Calculated properties

reaction Ru(PhEt)(chd)* → Ru(cyclo[CH2CHCHCHCHCH])(PhEt)* + H* on Ru(0001) precovered with 1.3 PhEt per nm², 1.59 nm² cell, PhEt: ethylbenzene, chd: 1,3-cyclohexadiene by optB88-vdW//rev-vdW-DF2 (remark: the same calculation in rev-vdW-DF2 missed its lab check on clean surfaces' barriers) => E_TS − E_IS, with the adsorbed reactant as initial state 0.67 eV, change in apparent activation energy relative to the clean surface, both measured from the gas phase 0.10 eV
reaction Ti(N(CH3)2)N* → Ti(N(CH3)2)* + N* on N/Ti-terminated TiN(100) by r2SCAN+rVV10//rev-vdW-DF2 (remark: the same calculation in rev-vdW-DF2 missed its lab check) => E_TS − E_IS, with the adsorbed reactant as initial state 3.39 eV